Simulation summary

| Crystal | System | Method | Remark | Result |
|---|---|---|---|---|
| first TS in the Ge-Si bond-breaking reaction of HF2⁻(aq) with the SiGe model cluster Ge(SiH3)(OH)2-SiH3 | 1 further explicit water, etchant at 1 mol/L, associative path; at this point: Ge-F forms | B3LYP-D4/C-PCM | - | length of the Ge–Si bond to the leaving group 2.401 angstrom; imaginary frequency magnitude 61 cm^-1; Ge···F distance for the bond being formed 2.635 angstrom; attack angle relative to the bond to the leaving group 81 ° |
| the first intermediate in the aqueous oxidation of the Ge-Si bond of Ge(OSiH3)2(SiH3)-SiH3 (a cluster model of SiGe under its native oxide) by peracetic acid | 3 further explicit waters, etchant at 1 mol/L, multistep oxidation; at this point: adduct | B3LYP-D4/C-PCM | - | length of the Ge–Si bond to the leaving group 2.401 angstrom |
| the second transition state in the aqueous cleavage of the Ge-Si bond of GeF3-SiH3 (a cluster model of SiGe) by HF2⁻ | 3 further explicit waters, etchant at 1 mol/L, associative path; at this point: Ge-F forms and H transfer | B3LYP-D4/C-PCM | - | length of the Ge–Si bond to the leaving group 2.386 angstrom; imaginary frequency magnitude 141 cm^-1; Ge···F distance for the bond being formed 2.448 angstrom; attack angle relative to the bond to the leaving group 74 ° |
| the first transition state in the aqueous cleavage of the Ge-Si bond of Ge(SiH3)(OH)2-SiH3 (a cluster model of SiGe) by H2F3⁻ | 3 further explicit waters, etchant at 1 mol/L, direct path with no adduct; at this point: Ge-F forms, Ge-Si breaks and H transfer | B3LYP-D4/C-PCM | - | length of the Ge–Si bond to the leaving group 3.638 angstrom; imaginary frequency magnitude 38 cm^-1; Ge···F distance for the bond being formed 1.813 angstrom; attack angle relative to the bond to the leaving group 159 ° |
| first intermediate in the aqueous cleavage of the Ge-Si bond of Ge(SiH3)(OH)2-SiH3 (a cluster model of SiGe) by OH⁻ with N(CH3)4⁺ | 3 further explicit waters, etchant at 1 mol/L, its parts already together, associative path; at this point: adduct | B3LYP-D4/C-PCM | - | length of the Ge–Si bond to the leaving group 2.402 angstrom |
| the second transition state in the aqueous cleavage of the Ge-Si bond of Ge(OSiH3)(SiH3)2-SiH3 (a cluster model of SiGe under its native oxide) by HF2⁻ | 3 further explicit waters, etchant at 1 mol/L, associative path; at this point: Ge-F forms, Ge-Si breaks and 2 H transfers | B3LYP-D4/C-PCM | - | length of the Ge–Si bond to the leaving group 3.457 angstrom; imaginary frequency magnitude 77 cm^-1; Ge···F distance for the bond being formed 2.880 angstrom; attack angle relative to the bond to the leaving group 94 ° |
| reaction intermediate for Ge–Si bond cleavage by OH⁻ in the SiGe cluster model GeH3-SiH3 in aqueous solution | 3 further explicit waters, etchant at 1 mol/L, direct path with no adduct; at this point: with the bond broken and a new group on the center | B3LYP-D4/C-PCM | - | length of the Ge–Si bond to the leaving group 4.490 angstrom; Ge–O distance to the incoming group 1.824 angstrom; bond angle between the newly attached and departing groups 39 ° |
| intermediate in the aqueous cleavage of the Ge-Si bond of Ge(SiH3)2F-SiH3 (a cluster model of SiGe) by water | 3 further explicit waters, in pure water, associative path; at this point: adduct | B3LYP-D4/C-PCM | a structure keeps a stray imaginary mode | length of the Ge–Si bond to the leaving group 2.395 angstrom; Ge–O distance to the incoming group 2.513 angstrom; bond angle between the newly attached and departing groups 83 ° |
| the second transition state in the aqueous cleavage of the Ge-Si bond of GeH2(SiH3)-SiH3 (a cluster model of SiGe) by water (helped by ethylenediamine) | 3 further explicit waters, etchant at 1 mol/L, direct path with no adduct; at this point: H transfer | B3LYP-D4/C-PCM | - | length of the Ge–Si bond to the leaving group 4.147 angstrom; imaginary frequency magnitude 1181 cm^-1 |
| first transition state in the aqueous oxidation of the Ge-Si bond of GeH(GeH3)2-SiH3 (a cluster model of SiGe) by HO2⁻ | 3 further explicit waters, etchant at 1 mol/L, multistep oxidation; at this point: Si-O forms | B3LYP-D4/C-PCM | - | length of the Ge–Si bond to the leaving group 2.390 angstrom; imaginary frequency magnitude 73 cm^-1 |
| the first transition state in the aqueous cleavage of the Ge-Si bond of Ge(SiH3)2F-SiH3 (a cluster model of SiGe) by OH⁻ | 3 further explicit waters, etchant at 1 mol/L, associative path; at this point: Ge-O forms and 2 H transfers | B3LYP-D4/C-PCM | - | length of the Ge–Si bond to the leaving group 2.401 angstrom; imaginary frequency magnitude 727 cm^-1; Ge···O distance for the bond being formed 2.635 angstrom; attack angle relative to the bond to the leaving group 82 ° |
| TS2 (aqueous Ge–Si cleavage by HF2⁻, Ge(OH)2F-SiH3 cluster model of SiGe) | 3 further explicit waters, etchant at 1 mol/L, associative path; at this point: Ge-F forms and H transfer | B3LYP-D4/C-PCM | - | length of the Ge–Si bond to the leaving group 2.383 angstrom; imaginary frequency magnitude 131 cm^-1; Ge···F distance for the bond being formed 2.406 angstrom; attack angle relative to the bond to the leaving group 77 ° |
| first intermediate in the aqueous oxidation of the Ge-Si bond of Ge(SiH3)F2-SiH3 (a cluster model of SiGe) by HO2⁻ | 3 further explicit waters, etchant at 1 mol/L, multistep oxidation; at this point: adduct | B3LYP-D4/C-PCM | - | length of the Ge–Si bond to the leaving group 2.389 angstrom; Ge–O distance to the incoming group 1.869 angstrom; bond angle between the newly attached and departing groups 107 ° |
| the transition state in the aqueous oxidation of the Ge-Si bond of GeH2(SiH3)-SiH3 (a cluster model of SiGe) by HOCl | 3 further explicit waters, etchant at 1 mol/L, one-step oxidation; at this point: Ge-O forms, Si-O forms, Ge-Si breaks, O-Cl breaks and H transfer | B3LYP-D4/C-PCM | - | length of the Ge–Si bond to the leaving group 2.487 angstrom; imaginary frequency magnitude 341 cm^-1; Ge···O distance for the bond being formed 2.736 angstrom; attack angle relative to the bond to the leaving group 41 ° |
| third transition state in the aqueous oxidation of the Ge-Si bond of Ge(SiH3)(OH)2-SiH3 (a cluster model of SiGe) by H2O2 with H3O⁺ | 3 further explicit waters, etchant at 1 mol/L, its parts already together, multistep oxidation; at this point: Ge-O forms, O-O breaks and 2 H transfers | B3LYP-D4/C-PCM | - | length of the Ge–Si bond to the leaving group 3.169 angstrom; imaginary frequency magnitude 452 cm^-1; Ge···O distance for the bond being formed 2.193 angstrom; attack angle relative to the bond to the leaving group 31 ° |
| the fourth transition state in the aqueous cleavage of the Ge-Si bond of Ge(SiH3)F2-SiH3 (a cluster model of SiGe) by HF2⁻ | 3 further explicit waters, etchant at 1 mol/L, associative path; at this point: Ge-Si breaks | B3LYP-D4/C-PCM | - | length of the Ge–Si bond to the leaving group 3.373 angstrom; imaginary frequency magnitude 100 cm^-1 |
| first intermediate in the aqueous cleavage of the Ge-Si bond of Ge(SiH3)(OH)2-SiH3 (a cluster model of SiGe) by F⁻ | 3 further explicit waters, etchant at 1 mol/L, associative path; at this point: adduct | B3LYP-D4/C-PCM | - | length of the Ge–Si bond to the leaving group 2.386 angstrom; Ge–F distance to the incoming group 2.293 angstrom; bond angle between the newly attached and departing groups 78 ° |
| 3rd TS for Ge-Si cleavage with HF2⁻(aq) as the etching species and the GeHF2-SiH3 cluster standing in for SiGe | 3 further explicit waters, etchant at 1 mol/L, associative path; at this point: Ge-Si breaks and H transfer | B3LYP-D4/C-PCM | - | length of the Ge–Si bond to the leaving group 3.229 angstrom; imaginary frequency magnitude 133 cm^-1 |
| TS2 (aqueous Ge–Si cleavage by H2F3⁻, Ge(SiH3)(OH)2-SiH3 cluster model of SiGe) | 3 further explicit waters, etchant at 1 mol/L, direct path with no adduct; at this point: 2 H transfers | B3LYP-D4/C-PCM | - | length of the Ge–Si bond to the leaving group 5.221 angstrom; imaginary frequency magnitude 965 cm^-1 |
| reaction intermediate for Ge–Si bond cleavage by OH⁻ in the SiGe cluster model GeH(GeH3)(SiH3)-SiH3 in aqueous solution | 3 further explicit waters, etchant at 1 mol/L, direct path with no adduct; at this point: with the bond broken and a new group on the center | B3LYP-D4/C-PCM | - | length of the Ge–Si bond to the leaving group 4.121 angstrom; Ge–O distance to the incoming group 1.848 angstrom; bond angle between the newly attached and departing groups 51 ° |
| homogeneous gas-phase silylation step GeCl4 + SiHCl3 → GeCl3SiCl3 + HCl | - | ωB97X-D3(BJ) | - | interatomic distance R(Ge-Si) of the newly created bond in the first product 2.35 angstrom; Mayer bond index for the Ge-Si bond formed in the first product 0.85; Hirshfeld stockholder charge on the first product's germanium atom 0.31 e; distance between the newly bonded H and Cl atoms in the second product 1.28 angstrom; Mayer's bond order for the new hydrogen-chlorine bond in the second-listed product 0.99 |
| first transition state in the aqueous oxidation of the Ge-Si bond of GeH(OH)2-SiH3 (a cluster model of SiGe) by HO2⁻ | 3 further explicit waters, etchant at 1 mol/L, multistep oxidation; at this point: Si-O forms | B3LYP-D4/C-PCM | - | length of the Ge–Si bond to the leaving group 2.404 angstrom; imaginary frequency magnitude 72 cm^-1 |
| the third transition state in the aqueous oxidation of the Ge-Si bond of Ge(SiH3)(OH)2-SiH3 (a cluster model of SiGe) by H2O2 | 1 further explicit water, etchant at 1 mol/L, multistep oxidation; at this point: Ge-O forms, O-O breaks and 2 H transfers | B3LYP-D4/C-PCM | - | length of the Ge–Si bond to the leaving group 4.810 angstrom; imaginary frequency magnitude 303 cm^-1; Ge···O distance for the bond being formed 2.579 angstrom; attack angle relative to the bond to the leaving group 21 ° |
| third transition state in the aqueous cleavage of the Ge-Si bond of Ge(SiH3)(OH)2-SiH3 (a cluster model of SiGe) by F⁻ | 4 further explicit waters, etchant at 1 mol/L, associative path; at this point: 2 H transfers | B3LYP-D4/C-PCM | - | length of the Ge–Si bond to the leaving group 4.116 angstrom; imaginary frequency magnitude 1236 cm^-1 |
| transition state in the aqueous oxidation of the Ge-Si bond of GeH2(SiH3)-SiH3 (a cluster model of SiGe) by Cl2 | 3 further explicit waters, etchant at 1 mol/L, one-step oxidation; at this point: Ge-Cl forms, Si-Cl forms, Ge-Si breaks and Cl-Cl breaks | B3LYP-D4/C-PCM | - | length of the Ge–Si bond to the leaving group 2.541 angstrom; imaginary frequency magnitude 149 cm^-1; Ge···Cl distance for the bond being formed 2.743 angstrom; attack angle relative to the bond to the leaving group 64 ° |
| the first intermediate in the aqueous cleavage of the Ge-Si bond of Ge(SiH3)(OH)2-SiH3 (a cluster model of SiGe) by HF2⁻ | 3 further explicit waters, etchant at 1 mol/L, associative path; at this point: adduct | B3LYP-D4/C-PCM | - | length of the Ge–Si bond to the leaving group 2.391 angstrom; Ge–F distance to the incoming group 2.205 angstrom; bond angle between the newly attached and departing groups 81 ° |
| the fourth transition state in the aqueous oxidation of the Ge-Si bond of Ge(OSiH3)3-SiH3 (a cluster model of SiGe under its native oxide) by HO2⁻ | 3 further explicit waters, etchant at 1 mol/L, multistep oxidation; at this point: Ge-O forms and O-O breaks | B3LYP-D4/C-PCM | - | length of the Ge–Si bond to the leaving group 4.794 angstrom; imaginary frequency magnitude 433 cm^-1; Ge···O distance for the bond being formed 2.396 angstrom; attack angle relative to the bond to the leaving group 17 ° |
| second transition state in the aqueous oxidation of the Ge-Si bond of GeH-Si at a corner of a ten-atom cage cut from silicon and capped with H, as on a (111) face, with Si elsewhere (a cluster model of SiGe) by H2O2 | 3 further explicit waters, etchant at 1 mol/L, multistep oxidation; at this point: Ge-O forms, Ge-Si breaks, O-O breaks and 2 H transfers | B3LYP-D4/C-PCM | - | length of the Ge–Si bond to the leaving group 2.615 angstrom; imaginary frequency magnitude 343 cm^-1; Ge···O distance for the bond being formed 2.668 angstrom; attack angle relative to the bond to the leaving group 39 ° |
| first transition state in the aqueous oxidation of the Ge-Si bond of GeH2(OH)-SiH3 (a cluster model of SiGe) by peracetic acid | 3 further explicit waters, etchant at 1 mol/L, multistep oxidation; at this point: Si-O forms | B3LYP-D4/C-PCM | - | length of the Ge–Si bond to the leaving group 2.392 angstrom; imaginary frequency magnitude 32 cm^-1 |
| TS2 of the aqueous GeH(OH)2-SiH3 + H2O reaction (Ge–Si cleavage, cluster model of SiGe) | 3 further explicit waters, in pure water, direct path with no adduct; at this point: 2 H transfers | B3LYP-D4/C-PCM | - | length of the Ge–Si bond to the leaving group 4.155 angstrom; imaginary frequency magnitude 785 cm^-1 |
| second transition state in the aqueous cleavage of the Ge-Si bond of Ge(SiH3)(OH)2-SiH3 (a cluster model of SiGe) by two HF | 3 further explicit waters, etchant at 1 mol/L, its parts already together, direct path with no adduct; at this point: 2 H transfers | B3LYP-D4/C-PCM | - | length of the Ge–Si bond to the leaving group 4.180 angstrom; imaginary frequency magnitude 794 cm^-1 |
| transition state in the aqueous cleavage of the Ge-Si bond of Ge(OSiH3)3-SiH3 (a cluster model of SiGe under its native oxide) by HF | 3 further explicit waters, etchant at 1 mol/L, direct path with no adduct; at this point: Ge-F forms, Ge-Si breaks and 4 H transfers | B3LYP-D4/C-PCM | - | length of the Ge–Si bond to the leaving group 2.620 angstrom; imaginary frequency magnitude 1244 cm^-1; Ge···F distance for the bond being formed 1.888 angstrom; attack angle relative to the bond to the leaving group 79 ° |